First-principles data

Compound, System, Functional, Remark, Result
OH-terminated amorphous SiO2 (4.1 OH nm⁻²), "reaction O-H* + Ru(EtCp)2 → O-Ru(EtCp)* + EtCpH (Ru(EtCp)2 = bis(ethylcyclopentadienyl)ruthenium) at a full inhibitor layer of octylphosphonic acid (bound by OctPO3H2 + OH* → PC8H18O3* + H2O; 4.1 per nm²), less one molecule per cell,, 1.45 nm² surface unit cell", HSE06-D3(BJ)//r²SCAN+rVV10, "not checked against measurements; from a constrained structure, not a true saddle; one patch of a glass that a learned potential made; the reference layer relaxed to a lower form; the slab has a lower form", ΔE_TS (vs. separated reactants) 3.03 eV; surface reaction barrier starting from the adsorbed state 3.76 eV
"Ru (0001), bare", "reaction Hf(MeCp)2Me(OMe) → C14H19HfO* + H* (by C-H scission; Hf(MeCp)2Me(OMe) = methoxo(methyl)bis(methylcyclopentadienyl)hafnium), 1.01 nm² surface unit cell", r²SCAN+rVV10, this method missed its lab check on barriers; crowded by its periodic images; other bonds change too, ΔE_TS (vs. separated reactants) -2.33 eV
bare TiN(100) slab, "reaction Ru(cymene)(chd) → Ru(cymene)* + chd* (Ru(cymene)(chd) = (1,3-cyclohexadiene)(p-cymene)ruthenium) at a full inhibitor layer of acetylacetone (enol) (bound by Hacac → C5H7O2* + ½ H2; 3.4 per nm²), 1.78 nm² surface unit cell", rev-vdW-DF2//r²SCAN+rVV10, "not checked against measurements; a surface atom is drawn up, over an unknown barrier; from a constrained structure, not a true saddle; its electronic state is in doubt", ΔE_TS (vs. separated reactants) 6.57 eV; surface reaction barrier starting from the adsorbed state 7.21 eV
"Cu (111), bare", "reaction HfCp(NMe2)3 → Hf(C5H5)(NMe2)2* + NMe2* (HfCp(NMe2)3 = (cyclopentadienyl)tris(dimethylamido)hafnium) at a full inhibitor layer of octylphosphonic acid (bound by OctPO3H2 → PC8H18O3* + ½ H2; 5.4 per nm²), 1.48 nm² surface unit cell", optB88-vdW//r²SCAN+rVV10, "not checked against measurements; a structure isn't fully relaxed; a surface atom is drawn up, over an unknown barrier; from a constrained structure, not a true saddle; its electronic state is in doubt", "ΔE_TS (vs. separated reactants) 3.17 eV; surface reaction barrier starting from the adsorbed state 3.95 eV; change in transition-state energy on inhibition, inhibited minus uninhibited, most favourable site on each surface 3.57 eV"
amorphous HfO2 with 6.7 OH per nm², "reaction O-[C3H9Si]* + HfCpCl3 → O-Hf(C5H5)Cl2* + [C3H9Si]Cl (HfCpCl3 = trichloro(cyclopentadienyl)hafnium) at a full inhibitor layer of (dimethylamino)trimethylsilane (bound by SiMe3(NMe2) + H* → SiC3H9* + C2H7N; 2.5 per nm²), 1.19 nm² cell", HSE06-D3(BJ)//r²SCAN+rVV10, not checked against measurements; one patch of a glass that a learned potential made, "ΔE_TS (vs. separated reactants) 1.53 eV; surface reaction barrier starting from the adsorbed state 2.47 eV; ΔE, separated reactants → adsorbed products -0.66 eV; reaction energy from the separated reactants to the separated products 0.03 eV"
bare W(110), "reaction HfCl4 → HfCl3* + Cl* at a full inhibitor layer of imidazole (bound by imidazole → C3H3N2* + ½ H2; 6.1 per nm²), less one molecule per cell,, 1.48 nm² cell", rev-vdW-DF2//r²SCAN+rVV10, "not checked against measurements; an unconfirmed saddle; the inhibitors move aside, over an unknown barrier", "ΔE_TS (vs. separated reactants) -0.92 eV; surface reaction barrier starting from the adsorbed state 0.18 eV; change in transition-state energy on inhibition, inhibited minus uninhibited, most favourable site on each surface 1.70 eV"